Q: What does hybrid DFT (HSE06) give for an N dangling bond (backed by two Si) with added Cl near the interface of nitrided SiO2 on Si(001) (2.0 Å into the amorphous SiO2 from interface 2) (remark: one site in one model)?
A: The net spin moment, q = 0 is 0.00 μ_B, the shortest interatomic distance from the Cl atom to a bonded neighbour, N, charge state 0 is 1.699 Å and the intrinsic atomic orbital charge, Cl atom, q = 0 is 0.14 e.

Q: What does rev-vdW-DF2 give for the band of the bend of NH bonded to two Si (the highest in wavenumber of 3 such; one mode per cell) at the reacting site after the step N-H* + HfI4 → N-HfI3* + HI on β-Si₃N₄(0001) functionalized with NH₂ at 6.0/nm² and NH at 6.0/nm² (1.5 nm² per periodic cell) (remark: such values missed their lab check in r2SCAN+rVV10; the product may have lower forms)?
A: The vibrational frequency in the harmonic approximation is 1245 1/cm.

Q: What does r2SCAN+rVV10 give for the reaction O-TaCl4* + H2O → O-TaCl3(OH)* + HCl (co-reactant's ligand exchange; following O-H* + TaCl5 → O-TaCl4* + HCl; the grafted Ta is bonded to two O of the surface) on hydroxylated m-HfO₂(-111) (2.3 terminal OH nm⁻², 2.3 bridging OH nm⁻²) (A_cell = 1.31 nm²) (remark: includes a rearrangement of the surface; the reference surface relaxed to a lower form; the surface rearranged as it relaxed)?
A: The ZPE correction to the pre-reaction adsorption energy is 0.11 eV.

Q: What does LAK on r2SCAN geometries give for an O atom (bonded to 4 In; 3.77 Å from the defect) at interstitial H (charge +1; as a hydroxyl; nearest metals In at 2.4 Å, In at 2.6 Å, In at 2.7 Å, In at 2.9 Å and In at 3.0 Å) in am-In₂O₃ (remark: such values missed their lab check; a learned potential made the glass)?
A: The electric quadrupole coupling constant C_Q of the O-17 nucleus is 1.51 MHz.

Task: estimate the DD-r2SCAN result for Hf on Ga's site next to a vacancy of O in beta-Ga2O3 (space group C2/m) (on the Ga site with 6 O neighbours at a mean 2.00 Å and the O site with 4 Ga neighbours at a mean 2.01 Å, net spin 1 μB at charge +2 and 0 μB at charge +1, in a metastable form at charge +2 and +1) (remark: one charge is never the lowest (negative U); the pair isn't bound at some charges).
Answer: configuration-coordinate difference ΔQ between the q = +2 and q = +1 equilibrium geometries 3.78 amu^½ Å and largest single-atom relaxation between charge states +2 and +1 0.32 Å

Task: estimate the rev-vdW-DF2 result for the reaction Ir(acac)(CO)2* → Ir(acac)(CO)* + CO* on Ir(211) precovered with 7.7 CO per nm² (1.82 nm² cell, acac: acetylacetonate) (remark: this method missed its lab check on clean surfaces' barriers; an adsorbed state may be short-lived; it may split as it lands).
Answer: ETS − EIS, with the adsorbed reactant as initial state 0.10 eV

Q: What does DFT (r2SCAN) give for P trapped at a vacancy in Ti (space group P63/mmc) (P next to 12 Ti)?
A: The d_min(P-Ti) is 2.78 Å and the off-centre distance of phosphorus from the closest ideal titanium site (vacated) is 0.00 Å.

Q: What does r2SCAN+rVV10 give for F/GaAs(110) with 22.2 F atoms nm⁻² adsorbed on the originally clean surface (1.35 nm² slab cell) (remark: a rebuilt layer, which a real surface needn't reach)?
A: The back bonds broken per computational cell is 36.